Crystal  Symmetry  Theory  Bulk modulus B$_{0}$ [GPa]  experiment
PaPt$_{2}$Sn  P6$_{3}$/mmc  DFT-LDA  184  -
Li$_{4}$OCl$_{2}$  I4/mmm  r2SCAN meta-GGA  44  -
HgNi$_{3}$O$_{4}$  P$\bar{3}$m1  r2SCAN+U  171  -
WMo2C3  P-62m  r2SCAN meta-GGA  377  -
Mn$_{3}$Ni$_{2}$Be$_{20}$Al$_{5}$  I$\bar{4}$m2  r2SCAN meta-GGA  132  -
MnTiO3F  Cc  r2SCAN+U  181  -
Ca2Mg4NiSe7  R-3m  r2SCAN meta-GGA  64  -
NbFeB2  Pnma  r2SCAN meta-GGA  227  -
MoMnGe  Pnma  GGA-PBEsol  203  -
CoF$_{2}$  Pbcn  r2SCAN+rVV10  111  CoF2 (rutile, P42/mnm): bulk modulus 110.41 GPa (298 K, adiabatic, Hill average from single-crystal elastic constants, ultrasonic pulse)
Li$_{6}$Ni$_{2}$CuN$_{3}$  R$\bar{3}$  r2SCAN meta-GGA  82  -
KNb2Fe4P4  I4/mmm  r2SCAN meta-GGA  93  -
Mn$_{2}$O(PO$_{4}$)  C2/c  r2SCAN meta-GGA  142  -
CuMnAsO$_{4}$  Cmcm  r2SCAN+U  124  -
GaBi  Pnnm  r2SCAN+rVV10  34  -
Mo3Be4B4  I4/mmm  r2SCAN meta-GGA  245  -
chalcopyrite MgSnSb$_{2}$  -  r2SCAN+rVV10  42  -
NiPd6Sn  P4/mmm  GGA-PBEsol  190  -
MgSiO3  C2/m  r2SCAN meta-GGA  142  MgSiO3 (bridgmanite (perovskite)): bulk modulus 253 GPa (polycrystal, 298 K, adiabatic, Brillouin scattering)
Mn$_{3}$Cu$_{3}$GaGe  Amm2  r2SCAN meta-GGA  103  -
Be$_{2}$MnO$_{3}$  Pna2$_{1}$  r2SCAN+U  176  -
MnFeIr  Cmcm  r2SCAN meta-GGA  179  -
δ-FeAl$_{3}$Si$_{2}$  Pbcn  r2SCAN meta-GGA  126  -
Li2NiFe2O5  C2/m  r2SCAN+U  148  -